DFT results

LDA on r²SCAN+rVV10 geometries run on free-standing (-111) slab of monoclinic (P21/c) HfO2 with 5 cation layers, 4 × (O → 2 F) per face per cell, cell area 44 Å² (remark: not checked against measurements) finished: γ_surf (mean of both faces, relative to the crystal and free HF and H2O at 0 K) = -1.12 J/m², relative energy ΔE with the bulk m-phase (P21/c) and isolated HF and H2O at 0 K as reference states = -303.8 meV per cation, substitution energy per O replaced with 2 F, relative to the clean slab, with HF as reactant and H2O as by-product (negative if exothermic) = -1.709 eV, absolute value of the vacuum-level discontinuity across the film = 0.00 eV
PBEsol on r²SCAN+rVV10 geometries run on unsupported 6-cation-layer (001) slab cleaved from ferroelectric o-ZrO2 (Pca21), in-plane lattice biaxially strained by -3%, c is the polar axis, negative face decorated with H⁺ and positive face with OH⁻, each at 1 per 25 Å² (remark: not checked against measurements) finished: γ_surf (mean of both faces, relative to the equally strained crystal and free H2O at 0 K) = 1.15 J/m², energy relative to the bulk monoclinic (P21/c) phase without strain and free H2O at 0 K = 426.2 meV per cation, parent-crystal energy at the film's strain, referenced to the bulk monoclinic P21/c phase at zero strain = 126.6 meV per cation
one-shot HSE06 on r²SCAN+rVV10 orbitals and geometries run on a free-standing (210) film of 8 cation layers cut from antipolar orthorhombic (Pbca) Hf0.5Zr0.5O2, indexed on a 10.0 × 5.2 × 5.1 Å cell, Hf and Zr in alternate planes, bare (remark: not checked against measurements) finished: γ_surf (mean of both faces) = 1.58 J/m², total energy relative to the bulk m-phase (P21/c) = 506.8 meV per cation, relative energy of the parent bulk polymorph, referenced to bulk monoclinic P21/c = 55.1 meV per cation